DFT results

PBE gives MnP-type WP(100) [Pnma, orthorhombic] (5.7-Å-thick slab) a surface energy σ of 2.2 J/m2.

PW91 gives the (0001) surface of Pt3In2 [P63/mmc] (20.6 Å film) (remark: doubtful) a DOS within ~0.2 eV of E_F of 0.317 states/eV per atom.

PBE gives the Si(N)× defect in willemite-II Si₃N₄ (in the silicon-rich limit, using a cell of 28 atoms) a formation energy E_f of 5.7 eV.

r²SCAN predicts that Ga₆WTi(010) [C2/m, monoclinic] (5.7-Å-thick slab) has a DOS within ~0.2 eV of E_F of 0.518 states/eV per atom.

PBE0@PBE gives the (10-10) surface of PbCdS2 [R-3m] (4.6 Å film) a calculated band-gap energy of 3.0 eV.

LDA gives NiCoFe₂ [P4/mmm, tetragonal] an E_form of 0.0 eV atom⁻¹.

r²SCAN gives a neutral P-on-Al antisite (next to 1 As and 3 P) in GaAl5AsP5 [Pmm2] (24-atom cell, from the pure elements) (remark: doubtful: it includes the strain energy of another functional's geometry) a formation energy E_f of 3.4 eV.

PBE+D3(BJ) predicts that the Re(Mo) defect in MoWS₂Se₂ [P6̄m2, hexagonal] (1 of 4 replaced) has a lattice constant a of 3.223 Å, a unit-cell parameter c of 12.36 Å, an average of the 6 shortest interatomic distances from the doping site of 2.393 Å and a change in average atomic volume of 0.123 %.

r²SCAN gives V substituting for Nb in NbSiAs [P4/nmm] (1 in 8) a ΔE_sub of 0.8 eV.

PBEsol gives ZnMg₂O₃ [P3̄m1, trigonal] a calculated widest gap in the density of states around E_F of 3.059 eV and a calculated HOMO-LUMO energy gap ΔE_HL of 3.059 eV.

PBE gives ZrHfSe₄(010) [P2₁/m, monoclinic] (7.9-Å-thick slab) a surface energy σ of 0.6 J/m2.

PBEsol predicts that ReTi(010) [Cmmm, orthorhombic] (18.2-Å-thick slab) has a work function φ of 4.8 eV.

SevenNet-l3i5 (machine-learned potential) gives BiSb₅Ni₆ [R32, rhombohedral] an average volume per atom of 18 Å³ per atom.

PET-MAD-S 1.6+D3(BJ) (machine-learned potential) predicts that TlGaSeTe [R3m] has an average volume per atom of 30 Å³ per atom.

AM05 gives SeS₃ [Im3̄m, cubic] (remark: doubtful: the cell and its end members may not have kept one structure) a mixing energy relative to S and Se in the Pm3̄m structure of 15.45 meV/atom.

SevenNet-l3i5+D3(BJ) (machine-learned potential) predicts that a neutral O interstitial in CuIn5S4Se4 [Cmm2] (28-atom cell, from the pure elements) has a formation energy E_f of -0.2 eV.

PBE predicts that PtSeTe(112̄0) [P3m1, trigonal] (5.9-Å-thick slab) has a work function φ of 5.1 eV.

PBE gives the Sn(Ta) defect (site 1 of 2) in NbTaC [P2/m, monoclinic] (1 of 8 replaced) a DOS within ~0.4 eV of E_F of 0.380 states/eV per atom.

PBEsol predicts that In₄AsP₂Sb [P4̄2m, tetragonal] has an E_form of -0.1 eV atom⁻¹.

PET-OMat-S (machine-learned potential) predicts that Si₃GeSn₂ [Imm2, orthorhombic] has a G_Hill of 30.91 GPa and a VRH Young's modulus of 78.67 GPa.

revPBE predicts that ZnAg₃(111) [Pm3̄m, cubic] (9.2-Å-thick slab) (remark: doubtful: it includes the strain energy of another functional's geometry) has a surface energy σ of 0.6 J/m2.

PBEsol gives the Va(S)× defect (3-fold site) in MgSr₂B₂S₆ [C2/m, monoclinic] (33-atom cell, chemical potentials of the pure elements) a formation energy E_f of 3.5 eV.

BLYP+D4 gives SrBiSbO6 [P312] an average volume per atom of 15 Å³ per atom.

PBE+D3(BJ) predicts that Hf2Sn2Se7S [Cm] has a mass per unit volume of 6.535 g/cm3, an average nearest-neighbor distance of 2.662 Å, a lattice constant a of 25.34 Å, a b of 3.761 Å, a unit-cell parameter c of 6.507 Å and a β (conventional cell) of 104.9 °.

PBEsol gives a neutral Tl vacancy in Cr2Tl [I4/mmm] (27-atom cell, Tl-rich) a formation energy E_f of 0.7 eV.

GW (G0W0 from PBE) predicts that NbBaSbO₆ [P312, trigonal] has a calculated band-gap energy of 4.1 eV.

r²SCAN gives the Hᵢ× defect in BiHgCa [F4̄3m, cubic] (periodic cell with 24 atoms) a DOS within ~0.4 eV of E_F of 0.468 states/eV per atom.

PBEsol predicts that hcp Co(0001) [P6₃/mmc, hexagonal] (4.0-Å-thick slab) has an average nearest-neighbor distance of 2.361 Å, a slab thickness d between the centres of the outermost atoms of 1.886 Å and a smallest interatomic separation of 2.361 Å.

PET-OMat-S (machine-learned potential) gives the Va(Hf)× defect in a sheet of HfTe₂ (in the hafnium-rich limit, using a cell of 36 atoms) a formation energy E_f of 4.3 eV.

r²SCAN predicts that SnGe₇ [Amm2, orthorhombic] has a lattice constant a of 4.095 Å, a b of 8.199 Å and a unit-cell parameter c of 11.60 Å.

PBEsol predicts that the (010) surface of Sn3SeTe2 [C2/m] (6.6 Å film) has a work function φ of 4.2 eV.

PET-OMAD-S (machine-learned potential) predicts that Al₂AsSb(112̄0) [R3m, rhombohedral] (12.7-Å-thick slab) has a surface energy σ of 0.6 J/m2.